Simulation summary

crystal	symmetry	method	energy of formation [eV per atom]
CaNi(CN)₂	P6₃/mmc, no. 194	r2SCAN+rVV10	-0.27
BaHg(CO₃)₂	P2₁/c, no. 14	r²SCAN	-1.74